According to PBE0-D3(BJ)/SMD//B3LYP-D4 with no outer waters and a literature proton hydration energy, the dissociation of [As(C4H3O6)(OH)3]⁻ into [As(C4H2O6)(OH)3]²⁻ and H⁺ in water (ligand, in any protonation state: L-tartrate) (remark: the same calculation in ωB97M-V/SMD missed its lab check; the method's mean absolute error on like measurements is 4.1 log units) has a pKa value at 25 °C of 6.7.
At the PBE0-D3(BJ)/SMD//B3LYP-D4 with no outer waters and a literature proton hydration energy level, H⁺ release on reaction of aqueous [Ta(C4H3O6)(OH)3]⁻ with H2O to form [Ta(C4H3O6)(OH)4]²⁻ (ligand, in any protonation state: L-tartrate) (remark: the same calculation in ωB97M-V/SMD missed its lab check; the method's mean absolute error on like measurements is 4.1 log units) shows a pKa value at 25 °C of 10.8.
At the ωB97M-V/SMD//B3LYP-D4 with no outer waters and a literature proton hydration energy level, the aqueous equilibrium [Hg(C3H4N2)(H2O)5]²⁺ ⇌ [Hg(C3H4N2)(OH)(H2O)]⁺ + 3 H2O + H⁺ (ligand, in any protonation state: pyrazole) (remark: this method missed its lab check; the method's mean absolute error on like measurements is 4.1 log units) shows a pKa value at 25 °C of -4.4 and a ΔG°_rxn(25 °C) of -25.0 kJ mol⁻¹.
According to ωB97M-V/SMD//B3LYP-D4 with 12 explicit outer waters, the dissociation of [Ru(C10H12N2O8)(H2O)]⁻ into [Ru(C10H12N2O8)(OH)]²⁻ and H⁺ in water (ligand, in any protonation state: ethylenediaminetetraacetate) (remark: this method missed its lab check; the method's mean absolute error on like measurements is 1.6 log units; a structure keeps a stray imaginary mode) has a pKa value at 25 °C of 6.1 and a ΔG°_rxn(25 °C) of 34.8 kJ mol⁻¹.
According to ωB97M-V/SMD//B3LYP-D4 with 12 explicit outer waters, the equilibrium [Sr(C3H3O4)(H2O)6]⁺ + H2O ⇌ [Sr(C3H2O4)(H2O)7] + H⁺ in aqueous solution (ligand, in any protonation state: malonate) (remark: this method missed its lab check; the method's mean absolute error on like measurements is 1.6 log units) has a pKa value at 25 °C of 2.9 and a ΔG°_rxn(25 °C) of 16.6 kJ mol⁻¹.
At the PBE0-D3(BJ)/SMD//B3LYP-D4 with 12 explicit outer waters level, the dissociation of [TeO(C2H4NO2)(OH)4]⁻ into [TeO2(C2H4NO2)(OH)3]²⁻ and H⁺ in water (ligand, in any protonation state: glycinate) (remark: the same calculation in ωB97M-V/SMD missed its lab check; the method's mean absolute error on like measurements is 2.2 log units) shows a pKa value at 25 °C of 7.9.
According to LC-ωPBE-D3(BJ)/SMD//B3LYP-D4 with no outer waters and a literature proton hydration energy, the formation of neutral [Fe(C3H2O4)(H2O)4] plus H2O and H⁺ from the [Fe(C3H3O4)(H2O)5]⁺ cation in water (ligand, in any protonation state: malonate) (remark: the same calculation in ωB97M-V/SMD missed its lab check; the method's mean absolute error on like measurements is 4.1 log units) has a pKa value at 25 °C of 1.8.
According to ωB97M-V/C-PCM//B3LYP-D4 with no outer waters and a literature proton hydration energy, the reaction [ScCl(H2O)5]²⁺ ⇌ [ScCl(OH)(H2O)4]⁺ + H⁺ in aqueous solution (remark: the same calculation in ωB97M-V/SMD missed its lab check) has a pKa value at 25 °C of -5.4.